* Ti5ZnAl4 intermetallic (P4/mmm, tetragonal): DFT (r2SCAN) E_form -0.4 eV atom⁻¹
* InAsO4 (I4_1/amd, tetragonal): r2SCAN+D4 computed smallest direct gap 2.693 eV
* RbVBr6 (C2/m), on the lattice of RbVCl6: hybrid DFT (HSE06) (remark: doubtful) computed smallest direct gap 1.193 eV
* ordered Mg0.5Cd0.5S0.5Te0.5 (Pmm2, orthorhombic), ε_biax = -4.5% in the (001) plane: PET-MAD-S 1.6+D3(BJ) (machine-learned potential) strain energy per atom 17.84 meV/atom, avg. in-plane stress (+ = tension) -2.343 GPa
* CoPt3 (Pm-3m): DFT (r2SCAN) maximum spin magnetic moment on a single atom 2.280 Bohr magnetons; vs lab value: ordered moment 1.64 μB (Cu3Au type, for Co, atomically ordered)
* Cd6ZnSe3Te4 (R3m, rhombohedral): hybrid DFT (HSE06) volume per atom 32 A^3/atom
* Ga3BN3P (P3m1, trigonal): PET-OMat-S (machine-learned potential) lowest optical-branch frequency at the BZ center (negative for an imaginary mode) 96.04 cm⁻¹
* Au2Cu intermetallic (I4/mmm, tetragonal): BEEF-vdW lowest optical-branch frequency at the BZ center (negative for an imaginary mode) 68.34 cm⁻¹
* VZr2S3Se3 (P3m1, trigonal): DFT (LDA) net magnetic moment μ 0.1 μB/atom
* FeIrCu2 intermetallic (P4mm, tetragonal): DFT (PBEsol) (remark: not the ground state) C12 70.99 GPa, C13 131.8 GPa, C33 212.4 GPa, C44 142.0 GPa, maximum spin magnetic moment on a single atom 0.723 Bohr magnetons, νH 0.238
* V6RuPd (Pm-3): DFT (LDA) average DOS within approximately ±0.2 eV of the Fermi level 0.880 states/eV per atom
* WPt3 (P63/mmc): DFT (PBEsol) E_form -0.2 eV atom⁻¹
* CsKCd2SPo2 (Cm), +2.4% biaxial strain in the (001) plane: r2SCANh computed bandgap 1.9 eV
* Al3GaSb2Bi2 (Fmm2), -1% uniaxial strain along [010]: DFT (PBEsol) volume per atom 30 A^3/atom
* Zn2ScNO2 (Cmc2_1, orthorhombic): MACE-MPA-0 (machine-learned potential) volume per atom 13 A^3/atom
* CuAg3Br4Cl4 (C2/m, monoclinic): HSE06+D3(BJ) (remark: doubtful) E_form -0.4 eV atom⁻¹